Calculated properties

We ran one-shot HSE06 on r2SCAN+rVV10 orbitals and geometries on a slab model of the monoclinic ZrO₂ (011) surface (P21/c, free-standing, 8 cation layers) (under +3% biaxial strain, clean surfaces) (remark: not checked against measurements) and found that its specific surface energy (mean of both faces, relative to the equally strained crystal) is 1.35 J/m², its energy difference ΔE relative to the undeformed monoclinic (P21/c) bulk crystal is 477.2 meV per cation and its bulk energy difference ΔE (equally strained parent crystal minus unstrained monoclinic P21/c) is 53.7 meV per cation.
When a free-standing HfO₂ slab (parent phase: polar orthorhombic Pca21, orientation: (111), cation layers: 5) (polar axis along c, 2 H₂O adsorbed on each surface and 1 H⁺ transferred from the positive to the negative surface per 45 Å² cell) is calculated with LDA on r2SCAN+rVV10 geometries (remark: not checked against measurements), the specific surface energy (mean of both faces, relative to the crystal and free H2O at 0 K) is 0.25 J/m², the relative energy (references: bulk monoclinic P21/c and free H₂O, 0 K) is 118.6 meV per cation, the total energy of the corresponding bulk phase relative to the bulk m-phase (P21/c) is 48.6 meV per cation and the H₂O adsorption energy per cell relative to the bare film (negative = favorable) is -7.957 eV.
We ran r2SCAN on r2SCAN+rVV10 geometries on a slab model of the monoclinic Hf₀.₅Zr₀.₅O₂ (100) surface (P21/c, free-standing, 6 cation layers) (27 Å² surface cell with 1 × (3 O replaced with 2 N) on top and the same number on the bottom, alternating planes of Hf and Zr) (remark: not checked against measurements) and found that its specific surface energy (mean of both faces, relative to the crystal and free NH3 and H2O at 0 K) is 4.78 J/m², its formation energy relative to bulk monoclinic P21/c and gas-phase NH₃ and H₂O at 0 K is 1364.5 meV per cation, its formation energy from the clean slab per 2 N substituted for 3 O (NH₃ consumed, H₂O released, negative if exothermic) is 5.043 eV and its magnitude of the vacuum-level step across the film is 0.01 eV.